| Crystal | Space group | System | Theory | Remark | Result |
|---|---|---|---|---|---|
| AsOI⁻ formation by gas-phase elimination of atomic O from AsO2I⁻ | - | - | ωB97M-V//ωB97X-D3(BJ) | not checked against measurements | energy of dissociation at 0 K 3.97 eV |
| Zr2Au2In | P4/mbm | r²SCAN geometry | HSE06 + Boltzmann transport with a constant mean free path | the same calculation in r2SCAN missed its lab check; so anisotropic that a polycrystal's value can lie far from the mean | Hall carrier concentration nH at 295 K (from the magnitude of the mean RH) 5.72 ×10²² cm⁻³; Hall mobility μH at 295 K per nanometer of mean free path 0.564 cm²/Vs |
| the gas-phase ion-pair formation e⁻ + FeCl(CO)2 → FeCl(CO)⁻ + CO⁺ + e⁻ | - | - | ωB97M-V//ωB97X-D3(BJ) | not checked against measurements; unsure, as CCSD(T) disagrees; a ground state's spin is unsure; spin-contaminated | 0 K thermochemical threshold energy 13.55 eV |
| gas-phase reaction TeMe(CF3) → TeMe + CF3 | - | - | PBE0-D3(BJ) | spin-orbit coupling is treated only roughly | bond strength as the dissociation enthalpy at T = 298 K 208.1 kJ mol⁻¹; entropy of reaction at 298 K and 1 bar 160 J/(mol K) |
| TaReSi | P-62m | r²SCAN geometry | PBEsol | - | mean Fermi velocity vF 2.84 ×10⁵ m/s |
| polar orthorhombic (Pca21) Hf0.5Zr0.5O2 | - | (111) film at -2% biaxial strain, one quasi-random Hf16Zr16O64 cell, uniform polarization reversal through the tetragonal structure | r2SCAN+rVV10 | - | V‡ per cation site 33.22 Å³; computed energy gap (at the transition state) 4.89 eV |
| free pair of neutral rubidium and thallium atoms | - | lowest electronic state found, relative to the separated-atom limit | scalar-relativistic PBE0 | not checked against measurements | interatomic potential at 0.35 Å 10194.4 eV; interatomic potential at 0.4 Å 7039.9 eV; interatomic potential at 0.45 Å 4953.9 eV; interatomic potential at 0.5 Å 3528.5 eV; interatomic potential at 0.6 Å 1919.2 eV; interatomic potential at 0.7 Å 1127.9 eV |
| reaction Al(hfac)* → Al* + hfac* on Rh(111) | - | hfac: hexafluoroacetylacetonate | RPBE//rev-vdW-DF2 | - | activation energy from the adsorbed reactant 1.59 eV |
| (2×1) phase of H-covered Si(001) | - | reaction H* + H* → H2(g) (recombinative desorption) at the two atoms of one dimer (Si-H and Ge-H), 2.36 nm² supercell | r2SCAN+rVV10 | other bonds change too; the surface rearranged as it relaxed | ΔE_ZPE of activation -0.09 eV; ZPE(separated products) − ZPE(initial state) -0.15 eV |
| O vacancy near the amorphous SiO2/amorphous InGaZnO4 interface (model 2) | - | at a depth of 4.4 Å in amorphous SiO2 from interface 1, 2-fold coordinated by Si | HSE06 | one site in one model | net spin magnetic moment in charge state 0 0.00 μ_B; minimum Si–Si distance across the vacancy (q = 0) 2.49 Å |
| Zn/Zr co-substituted wurtzite GaN with cation-site fractions of 4.17% Zn and 4.17% Zr | - | stress-free, Ga44Zn2Zr2N48 SQS supercell, one configuration | PBEsol | not checked against measurements | kt2 (electromechanical coupling) 2.0 % |
| BHCl2(a) → BHCl(a) + Cl(a) on the Cu(111) facet | - | - | optB88-vdW//rev-vdW-DF2 | the same calculation in rev-vdW-DF2 missed its lab check | activation energy from the adsorbed reactant 0.23 eV; ETS relative to the gas-phase reactant -0.39 eV |